First-principles data

Compound  Symmetry  Case  Theory  Remark  Result
Pt2AuCu  R-3m  -  EAM (force field)  -  elastic constant C44 34.66 GPa; Poisson's ratio (Hill average) 0.399; longitudinal speed of sound in a polycrystal 3.757 km/s; transverse speed of sound in a polycrystal 1.543 km/s; elastic Debye temperature 213.1 K
InRuLa  P-62m  -  PBEsol  -  volume 22.2 Å³ per atom
FrLiPo  P4/nmm  -  PBEsol  -  hole mass (harmonic mean over directions) 0.574 m_e; shear modulus (Hill average) 8.48 GPa; Young's modulus (Hill average) 21.48 GPa; elastic constant C11 28.97 GPa; elastic constant C12 7.70 GPa
Cu<sub>2</sub>Ag<sub>5</sub>(100) surface  C2/m  thickness t = 14.2 Å  PBEsol  -  work function 4.41 eV
LuLa<sub>7</sub>Si<sub>8</sub>O<sub>28</sub>  P1  -  r2SCAN  -  hole mass (harmonic mean over directions) 2.532 m_e; highest zone-centre vibration of the computed cell 998.3 cm⁻¹; energy of mixing from Lu2Si2O7 and La2Si2O7 in the P43212 structure 9.114 meV/atom
Ti2Ta2NbRu5  P4/mmm  Fe substituting for Ru (13-fold site), 1 in 20  r2SCAN  -  density of states within about 0.4 eV of the Fermi level 0.560 states/eV per atom; spin polarisation near the Fermi level 0.37 %; net spin moment of the cell 2.656 μB; largest spin moment on one atom 2.269 μB
BiAgSr(001) surface  Pnma  thickness t = 12.7 Å  AM05  doubtful: it includes the strain energy of another functional's geometry  surface energy 0.84 J/m²
AlTaB(001) surface  Cmcm  thickness t = 4.6 Å  r2SCAN+SOC  -  work function 4.14 eV
WNbS<sub>3</sub>Te  Pm  neutral sulfur vacancy (site 2 of 3), 36-atom simulation cell, with respect to the elemental phases  PET-OMAD-S (machine-learned potential)  doubtful: it includes the strain energy of another functional's geometry  formation energy 3.34 eV
Al<sub>4</sub>Ga<sub>3</sub>CuBa<sub>2</sub>  P-4m2  -  HSE06  -  density of states within about 0.4 eV of the Fermi level 0.289 states/eV per atom
AlBiO<sub>3</sub>(001) surface  Pcca  thickness t = 14.7 Å  SOGGA  doubtful: it includes the strain energy of another functional's geometry  surface energy 1.58 J/m²
Ga5P4Sb  R3m  As substituting for P (site 2 of 4), 1 in 16  r2SCAN  -  lattice constant a 3.957 Å; lattice constant c 48.56 Å; mean distance from the doped site to its 4 nearest neighbours 2.451 Å; change in volume per atom 0.593 %
AuSrAs(100) surface  I4<sub>1</sub>md  thickness t = 8.8 Å  PBEsol  -  work function 3.18 eV
Cu<sub>2</sub>LiSi(110) surface  Fm-3m  thickness t = 8.0 Å  HSE06  -  density of states within about 0.2 eV of the Fermi level 0.255 states/eV per atom
Bi3Se3O  P63/m  Cl substituting for O, 1 in 4  r2SCAN  doubtful  density of states within about 0.4 eV of the Fermi level 0.281 states/eV per atom
In<sub>6</sub>Ti<sub>5</sub>  C2/m  vanadium at the titanium position (site 2 of 3), 1 out of 15  HSE06  doubtful  net spin moment of the cell 2.276 μB
Y3RhGa3Sn2  P-62m  (10-10) surface, 18.6 Å film  N12  -  work function 3.13 eV
NbTa<sub>5</sub>C<sub>6</sub>  P-3m1  -  r2SCAN  -  lattice constant a 3.155 Å; lattice constant c 15.49 Å
ordered Sc<sub>0.25</sub>In<sub>0.125</sub>Al<sub>0.625</sub>N  Pm  neutral nitrogen vacancy (site 5 of 8), 32-atom simulation cell  r2SCAN  -  mean outward shift of the defect site's first shell of neighbours -0.019 Å; largest shift of a host atom 0.369 Å
AlZn<sub>5</sub>Sr<sub>6</sub>  P2/m  -  r2SCAN+rVV10  -  density of states within about 0.4 eV of the Fermi level 0.651 states/eV per atom
Y4SiGeS2  I-4m2  (100) surface, 8.5 Å film  PBEsol  -  work function 3.68 eV
ZrSe<sub>2</sub> (zirconium diselenide)  P6<sub>3</sub>mc  sheet, 4-layer slab  HSE06+D3  -  cleavage energy 0.24 J/m²
Pt<sub>2</sub>IrY<sub>3</sub>Mg<sub>3</sub>(10-10) surface  P-62m  thickness t = 12.6 Å  r2SCAN+D3(BJ)  -  density of states within about 0.2 eV of the Fermi level 0.629 states/eV per atom
Ga<sub>3</sub>Zr<sub>2</sub>Mg<sub>3</sub>  Pmmm  neutral magnesium vacancy (site 2 of 3), 32-atom simulation cell  HSE06  -  density of states within about 0.4 eV of the Fermi level 0.294 states/eV per atom
Al<sub>4</sub>ZnAg<sub>3</sub>Sr<sub>2</sub>  C222  magnesium at the silver position (4-fold site), 1 out of 9  N12  -  substitution energy 0.23 eV
Ti3Ag4  I4/mmm  -  r2SCAN  -  density of states within about 0.4 eV of the Fermi level 0.558 states/eV per atom; spin polarisation near the Fermi level 5.80 %; largest spin moment on one atom 0.746 μB
ordered BaSe<sub>0.5</sub>Te<sub>0.5</sub>(110) surface  P4/mmm  thickness t = 6.8 Å  HSE06  -  mean distance to the nearest neighbour 3.293 Å; distance between the film's outermost nuclei 3.663 Å; shortest distance between two atoms 3.154 Å
Al<sub>8</sub>ZnNi<sub>6</sub>  R-3  -  optB86b-vdW  -  density of states within about 0.4 eV of the Fermi level 0.321 states/eV per atom
CoIr<sub>4</sub>Ru<sub>4</sub>(100) surface  I4/mmm  thickness t = 8.0 Å  PBEsol  -  surface energy 3.47 J/m²
Au<sub>6</sub>La<sub>5</sub>Ca(100) surface  Immm  thickness t = 7.9 Å  MS1  -  work function 2.76 eV
Ta<sub>2</sub>Se  P4/nmm  magnesium at the tantalum position (13-fold site), 1 out of 16  PET-OMAD-S (machine-learned potential)  doubtful: it includes the strain energy of another functional's geometry  substitution energy 0.27 eV
InZrSc<sub>2</sub>  -  (100) film, film thickness ca. 13 Å, Miller indices {110} in the underlying tetragonal lattice, Li substitution at the outermost Sc positions  HISS  -  calculated band gap 0.00 eV